Simulation summary

rhombohedral PtNi3(10-10) surface (R-3m, #166), 5.3 Å thick layer | LDA (remark: doubtful: it includes the strain energy of another functional's geometry) | surface energy per unit area 2.74 J m⁻²
orthorhombic MnAlF5 (Cmcm, #63), Ge_Al defect, 1-in-6 replacement | RS-DDH (remark: doubtful: the run may have ended in a false, metastable or unconverged electronic or spin state) | computed largest spacing between adjacent energy levels near the Fermi level 4.126 eV | computed highest occupied to lowest unoccupied eigenvalue gap 4.126 eV | M_tot per cell 29 μ_B
cubic Ti6IrPd (Pm-3, #200), Cu_Ir defect, 1-in-4 replacement | optB88-vdW (remark: doubtful: it includes the strain energy of another functional's geometry) | substitution energy 2.03 eV
trigonal TaWSe2Te2 (P3m1, #156) | r²SCAN | electronic density of states near the Fermi level (within about 0.4 eV) 0.392 states/eV per atom
SrCaCr2O8 (I-4m2), neutral Cr vacancy (site 2 of 2), 36-atom cell | HSE06 | avg. 1NN radial relaxation around the defect (+ outward, − inward) -0.367 Å | maximum host-atom displacement 0.374 Å
Ga9TeSe5S3 (P3), far pair | LDA (remark: doubtful: it includes the strain energy of another functional's geometry) | pair interaction energy (negative = attractive) 0.031 eV
hexagonal V4C2PS(11-20) surface (P-6m2, #187), 7.6 Å thick layer | PET-OMAD-S (machine-learned potential) | surface energy per unit area 2.42 J m⁻²
monoclinic gadolinium orthotantalate (P2/c, #13), Cd_Gd defect, 1-in-4 replacement | r²SCAN | computed largest spacing between adjacent energy levels near the Fermi level 4.380 eV | computed highest occupied to lowest unoccupied eigenvalue gap 0.000 eV
rhombohedral TiTaV2O6 (R3, #146) | HSE06 (remark: doubtful) | maximum local spin moment 2.530 μ_B
WMoS4, S_Mo⁰ defect in a sheet, 24-site supercell, all Δμ = 0 relative to the elemental phases | PBEsol | energy of formation 6.14 eV
rhombohedral Rb2K2HgP2 (R-3m, #166), Sb_P defect, 1-in-8 replacement | SevenNet-0+D3(BJ) (machine-learned potential) | substitution energy -0.11 eV
wolframite-type magnesium molybdate, P_O defect (next to 1 Mg and 2 Mo), 6.25% P-doped | MN15-L | M_tot per cell 1 μ_B | maximum local spin moment 0.865 μ_B
tetragonal Ir2Co(001) surface (I4/mmm, #139), 10.9 Å thick layer | r²SCAN | work function φ 5.26 eV
orthorhombic Fe3Ga2Si4 (Cmcm, #63) | r²SCAN+rVV10 | computed E_gap 0.00 eV
rhombohedral Ba2PbB6O12 (R-3, #148), La_Ba defect, 1-in-4 replacement | HSE06 (remark: doubtful: it includes the strain energy of another functional's geometry) | substitution energy 0.69 eV
B1 indium monoarsenide, Te_As defect, 1-in-16 replacement | PET-OMat-S (machine-learned potential) | substitution energy -0.34 eV
rhombohedral Ag5Sn (R32, #155), Mg_Ag defect (next to 10 Ag and 2 Sn), 1-in-20 replacement | r²SCAN+SOC (remark: doubtful: it includes the strain energy of another functional's geometry) | substitution energy -0.48 eV
monoclinic W2CoRuCu3Ni (C2/m, #12) | HSEsol | electronic density of states near the Fermi level (within about 0.4 eV) 0.396 states/eV per atom | spin polarisation of the electronic states near the Fermi level -4.04 % | maximum local spin moment 2.193 μ_B
rhombohedral Sc8C3N (R-3m, #166), V_N⁰ defect, 48-atom supercell | HSE06 | electronic density of states near the Fermi level (within about 0.4 eV) 0.380 states/eV per atom
rhombohedral ZnAlSbTe (R3m, #160) | r²SCAN | formation energy per atom -0.40 eV atom⁻¹
orthorhombic Ge3Se2S (Amm2, #38) | rev-vdW-DF2 | electronic density of states near the Fermi level (within about 0.4 eV) 0.106 states/eV per atom | formation energy referenced to the Amm2 phases of GeS and GeSe 6.296 meV/atom
orthorhombic CsHg2GaTe4(001) surface (I222, #23), 18.9 Å thick layer | rMS-RPBEl | CBM depth below vacuum 3.63 eV
zinc-blende magnesium selenide, Er_Mg defect, 1-in-27 replacement | PBEsol (remark: doubtful) | M_tot per cell 2.25 μ_B | maximum local spin moment 2.255 μ_B
trigonal Fe3Co2Ni(11-20) surface (P3m1, #156), 4.9 Å thick layer | HISS (remark: not the ground state) | work function φ 3.99 eV